Calculated properties

Task: estimate the r2SCAN+rVV10 result for K2SmP2S7 [C2, monoclinic].
Answer: electron effective mass 1.40 mₑ

Q: What does r²SCAN give for GdAgGe [P-62m]?
A: The logarithmic volume derivative of the magnetic moment is 0.01 and the bulk modulus (K) is 87.3 GPa.

Q: What does r2SCAN with spin–orbit coupling give for CsSrP [P4/nmm, tetragonal]?
A: The valence-band spin splitting Δ_v is 0.00 meV, the valence-band spin-splitting coefficient α is 0.00 eV Å, the conduction-band spin splitting Δ_c is 0.00 meV and the conduction band spin splitting parameter α_c is 0.00 eV Å.

Q: What does r2SCAN+rVV10 give for C28H28CoN2O12 [P-1]?
A: The heat of formation is -0.41 eV per atom.

Q: What does r²SCAN give for Hf4CP2N [P-3m1]?
A: The N 2p electron count per atom (filled states) is 4.1 and the barycentre of the filled part of the N 2p band referenced to the Fermi energy is -5.42 eV.

Q: What does r²SCAN give for La3PdZn2 [P4/mmm, tetragonal]?
A: The resistivity × MFP, worst axis is 26.5 ×10⁻¹⁶ Ω m² and the degree of spin polarization of the current is -5 %.

Q: What does r²SCAN give for x-Ca2SiO4 [P21/c]?
A: The ratio of bulk modulus to shear modulus is 2.98, the compressional wave velocity is 6.25 km s⁻¹, the shear-wave speed c_s is 3.01 km s⁻¹, the average acoustic velocity is 3.38 km s⁻¹, the Debye temperature T_D is 416 K and the κ_L,min is 1.2 W/m·K.

Task: estimate the r²SCAN result for Pr8CoGa3 [P63mc, hexagonal] (remark: 4f moments left out).
Answer: logarithmic volume derivative of the magnetic moment 3.09 and bulk modulus (K) 41.5 GPa

Task: estimate the r²SCAN result for Ba2BiRhO6 [Fm-3m, cubic].
Answer: T_Curie 190 K, mean-field transition temperature T_MF 241 K, Weiss temperature θ_W 241 K and magnon energy bandwidth 90 meV

Q: What does r²SCAN give for Pr2ThS5 [Pnma, orthorhombic] (remark: 4f levels left out)?
A: The rate of change of the band gap with pressure is -19.3 meV/GPa, the computed dE_g/d ln V is 1.44 eV, the computed logarithmic volume derivative of the minimum direct bandgap is 1.44 eV and the bulk modulus (K) is 74.3 GPa.

Task: estimate the r2SCAN+U result for NiAl2O4 [Cm].
Answer: second-order elastic constant C11 384 GPa, second-order elastic constant C12 138 GPa, second-order elastic constant C13 144 GPa, second-order elastic constant C22 402 GPa, second-order elastic constant C23 121 GPa and second-order elastic constant C33 399 GPa

Q: What does r²SCAN give for Ca2PtZn2 [C2/m]?
A: The resistivity × MFP, worst axis is 24.7 ×10⁻¹⁶ Ω m².

Q: What does r²SCAN give for G-La2Si2O7?
A: The G is 41.2 GPa, the Young's modulus (Y) is 107 GPa, the transverse contraction ratio is 0.30, the density ρ is 4.69 g/cm3, the bulk modulus (K) is 86.3 GPa and the universal elastic anisotropy index is 0.48.
In the lab, it shows a density of 4.85 g/cm³ (monoclinic).

Task: estimate the r2SCAN+U result for CuNiPdO4 [Imma, orthorhombic].
Answer: magnetic moment 0.14 μB per atom

Task: estimate the r2SCAN+rVV10 result for Y8CuAs3Te4 [R-3m, rhombohedral].
Answer: nearest-neighbour Y–Cu distance 2.83 Å, nearest-neighbour Y–As distance 2.86 Å and nearest-neighbour Y–Te distance 3.10 Å

Task: estimate the r²SCAN result for Ba3Zn2Ga3 [C2/m, monoclinic].
Answer: spectral reflectance R(λ) at 450 nm 39 %, spectral reflectance R(λ) at 550 nm 51 %, spectral reflectance R(λ) at 633 nm 59 % and spectral reflectance R(λ) at 650 nm 60 %

Q: What does r²SCAN give for MgCo6As3P [Amm2]?
A: The mean atomic volume is 12.4 Å3/atom.

Task: estimate the r²SCAN result for Mg6Pd16Si7 [Fm-3m, cubic].
Answer: interband contribution to ε_2 at 0.5 eV 100, interband contribution to ε_2 at 0.75 eV 63, interband contribution to ε_2 at 1 eV 60, interband contribution to ε_2 at 1.25 eV 30, interband contribution to ε_2 at 1.5 eV 23 and interband contribution to ε_2 at 2 eV 15

Task: estimate the HSE result for NpAsSe [P21/m, monoclinic].
Answer: computed bandgap 0.18 eV

Task: estimate the r2SCAN+U result for CuMn2O6 [P-31m, trigonal].
Answer: resistivity × MFP, worst axis 37.1 ×10⁻¹⁶ Ω m² and degree of spin polarization of the current 100 %

Q: What does r²SCAN give for Co3NiB4 [Pm, monoclinic]?
A: The unscreened free-electron (Drude) plasma energy is 3.32 eV, the unscreened plasma energy (minimum over polarisation directions) is 2.80 eV, the plasmonic figure of merit −ε′/ε″ at 633 nm is 0.03, the solar absorptivity of the opaque material is 44 %, the T_vis of a 10 nm film is 21 % and the spectral width of the hyperbolic regime is 0.00 eV.

Q: What does r2SCAN+U give for CuMn2(AsO4)2 [P-1]?
A: The As 4p electron count per atom (filled states) is 1.2, the occupied As 4p band center relative to the valence band maximum is -6.03 eV, the O 2p electron count per atom (filled states) is 5.1 and the occupied O 2p band center relative to the valence band maximum is -3.86 eV.

Q: What does r²SCAN give for TaSbO4 [Pc, monoclinic]?
A: The m_h* at 10° from [10−1] is 0.57 mₑ, the m_h* at 7° from [101] is 1.2 mₑ and the m*_h,b is 3.4 mₑ.

Q: What does r²SCAN give for V5CrRu2 [I4/mmm, tetragonal]?
A: The Ru quadrupolar coupling magnitude is 30.5 MHz and the maximum ruthenium nuclear quadrupole resonance (NQR) frequency is 9.14 MHz.